Computed values

1. NaSrCd2GeBi in No. 11, start: HSE06: G0W0 from HSE06 with spin-orbit coupling energy margin of the class assignment at the G0W0 level 0.58 eV, E_inv (G0W0, negative for inverted bands) -0.58 eV, lasting inversion energy E_inv at the G_0W_0 level -0.58 eV
2. T′-CuNd2O4 in No. 139: r²SCAN linear response spin-wave bandwidth (linear response) 504 meV, Curie-Weiss temperature from linear response -335 K, spin-wave velocity vsw from linear-response theory 132.6 km/s, molecular-field Néel point from a linear-response calculation 334 K
3. Ge2Te in No. 164: r²SCAN+rVV10 ρ 5.72 g/cm³, energy above the lowest-energy combination of other phases 15 meV/atom, E_coh per atom 3.57 eV atom⁻¹, DOS at the Fermi level 0.09 per eV per atom
4. Mn3B4 in No. 71: r2SCAN maximum local magnetic moment 2.45 μ_B, volume magnetization μ0M 1.44 T, absolute spin polarisation at the Fermi level 14 %, ferromagnetic stabilization energy relative to the lowest competing magnetic order 34 meV per magnetic atom; vs lab value: ordered moment = 0.44 μB (orthorhombic, for Mn, 4.2 K, Mn II site)
5. NbTaSi2N6 in No. 26: r2SCAN net magnetization 0.0 μB per atom
6. Fe8NbZr3 (113) in No. 115: r²SCAN+rVV10 surface energy 2.9 J m⁻²
7. MoV3Ba2O4F17 in No. 1: HSE06 calculated energy band gap 5.1 eV
8. Be3Bi2P4 in P1: r²SCAN+rVV10 formation energy -0.2 eV atom⁻¹
9. Mn4YLu in No. 216, double counting: fixed, bands: pbesol, kelvin: 600: PBEsol+DMFT at 600 K with a fixed double counting relative DMFT spectral weight of the magnetic ions at the poorer gap edge (taken as 0 for no gap or a gap set by a wide band) 0.00 %
10. MnTaSi2 in No. 4: r2SCAN formation energy -0.3 eV atom⁻¹
11. ZrErSbO5 in No. 15: r²SCAN+rVV10 formation energy -3.1 eV atom⁻¹
12. InScSb2 in No. 10: r²SCAN+rVV10 ρ 5.76 g/cm³, energy above the lowest-energy combination of other phases 237 meV/atom, E_coh per atom 3.54 eV atom⁻¹, DOS at the Fermi level 0.28 per eV per atom
13. MnScInAlO6 in P3m1: r2SCAN stabilization energy of the most stable spin configuration found, collinear or not, relative to the trial's own configuration 12.8 meV per magnetic atom, stabilisation energy of non-collinear magnetic order at fixed crystal structure 13.4 meV per magnetic atom, spin-spin angle θij of the nearest noncollinear pair 120 deg, noncollinear stabilization energy relative to the most stable collinear configuration 12.8 meV per magnetic atom, noncoplanar energy gain ΔE vs. the lowest collinear or coplanar spin arrangement 0.0 meV per magnetic atom, μ₀M (noncollinearity allowed) 0.00 T
14. Th2PaGa2P2 in R-3m: r2SCAN volume per atom 23 A^3/atom
15. Cu2AsF in No. 91: r²SCAN+rVV10 net magnetization 0.0 μB per atom
16. As2Se3 in C2/m: r²SCAN+D4 ρ 5.18 g/cm³, energy above the lowest-energy combination of other phases 40 meV/atom; vs lab value: As2Se3 (amorphous): density = 4.62 g/cm³ (290 K)
17. Ge2TeO6 in P-31m, (11-20) surface: r2SCAN surface energy 0.7 J m⁻²
18. PaBC in No. 63: r2SCAN G 145 GPa, modulus of elasticity 357 GPa
19. ScIn2N3 in Pnma: r2SCAN volume per atom 14 A^3/atom
20. IrCr2O6 in No. 136: r2SCAN bulk modulus B0 256 GPa
21. IrPt2O6 in No. 162: r²SCAN+rVV10 maximum local magnetic moment 0.41 μ_B, volume magnetization μ0M 0.00 T, ferromagnetic stabilization energy relative to the lowest competing magnetic order -6 meV per magnetic atom
22. ZnNa2H2O in No. 36: r2SCAN ρ 2.67 g/cm³, energy above the lowest-energy combination of other phases 72 meV/atom, E_coh per atom 2.61 eV atom⁻¹
23. IrLa2CaO6 in No. 11: r2SCAN formation energy -2.7 eV atom⁻¹
24. BaTiP2 in R-3m: r2SCAN net magnetization 0.0 μB per atom